1. monoclinic zirconium dioxide (P21/c), H_O, O_3c site, defect charge -1, N_def = 1×10²⁰ cm⁻³, scattering by carriers omitted, directional average: PBEsol (partly with r2SCAN force constants) + T-matrix and Boltzmann transport (remark: the same calculation in r2SCAN missed its lab check on dopants that give free carriers; the defect's scattering is probably a little low; the change in the bonds probably reaches beyond the atoms calculated; the host's anharmonic force constants fit less well than usual; rough, as an atom is too loosely held to be harmonic; sensitive to a small gap between the defect's levels) reduction of the lattice thermal conductivity at 300 K 15 %, added thermal resistivity at 300 K 17 m K/kW
2. wurtzite ZnO (P63mc), interstitial Na, charge +1, no free-carrier scattering, 1e20 defects/cm³, averaged over directions: PBEsol (partly with r2SCAN force constants) + T-matrix and Boltzmann transport (remark: the same calculation in r2SCAN missed its lab check on dopants that give free carriers; the defect's scattering is probably a little low) reduction of the lattice thermal conductivity at 300 K 29 %, added thermal resistivity at 300 K 9.0 m K/kW
3. zinc-blende Ge0.5Si0.5 (F-43m), P_i, ordered approximant, net defect charge -1 e, 1×10²⁶ defects/m³, e-ph scattering omitted: r2SCAN + T-matrix and Boltzmann transport (remark: this method missed its lab check on dopants that give free carriers; the real, disordered material conducts heat much less well) reduction of the lattice thermal conductivity at 300 K 77 %, added thermal resistivity at 300 K 26 m K/kW
4. zinc-blende AlP (F-43m), interstitial Zn, charge +2, no free-carrier scattering, 1e20 defects/cm³: HSE06 (partly with r2SCAN force constants) + T-matrix and Boltzmann transport (remark: the same calculation in r2SCAN missed its lab check on dopants that give free carriers; the defect's scattering is probably a little low) reduction of the lattice thermal conductivity at 300 K 59 %, added thermal resistivity at 300 K 13 m K/kW
5. monoclinic gallium(III) oxide, N_i, neutral defect, S = 1/2, concentration 1 × 10²⁰ cm⁻³, directionally averaged: r2SCAN + T-matrix and Boltzmann transport (remark: this method missed its lab check; leaves out scattering by the defect's spin or reorientation; probably a little high, from the phonon mesh) reduction of the lattice thermal conductivity at 300 K 11 %, added thermal resistivity at 300 K 6.9 m K/kW
6. 3C-silicon carbide (F-43m), N_i, charge state +1, 2 unpaired electrons, free-carrier scattering neglected, defect concentration 1 × 10²⁰ cm⁻³: HSE06 (partly with r2SCAN force constants) + T-matrix and Boltzmann transport (remark: the same calculation in r2SCAN missed its lab check on dopants that give free carriers; the defect's scattering is probably a little low; leaves out scattering by the defect's spin or reorientation; may not be converged in the phonon mesh; from a small supercell, whose images affect the defect strongly) reduction of the lattice thermal conductivity at 300 K 50 %, added thermal resistivity at 300 K 1.9 m K/kW
7. zinc-blende BP (F-43m), interstitial As, charge +1, no free-carrier scattering, 1e20 defects/cm³: HSE06 (partly with r2SCAN force constants) + T-matrix and Boltzmann transport (remark: the same calculation in r2SCAN missed its lab check on dopants that give free carriers; from a small supercell, whose images affect the defect strongly) reduction of the lattice thermal conductivity at 300 K 76 %, added thermal resistivity at 300 K 6.0 m K/kW
8. monoclinic hafnia (P21/c), Mn_Hf, charge state -2, 5 unpaired electrons, free-carrier scattering neglected, defect concentration 1 × 10²⁰ cm⁻³, directionally averaged: PBEsol (partly with r2SCAN force constants) + T-matrix and Boltzmann transport (remark: the same calculation in r2SCAN missed its lab check on dopants that give free carriers; the defect's scattering is probably a little low; leaves out scattering by the defect's spin or reorientation; the host's anharmonic force constants fit less well than usual) reduction of the lattice thermal conductivity at 300 K 14 %, added thermal resistivity at 300 K 13 m K/kW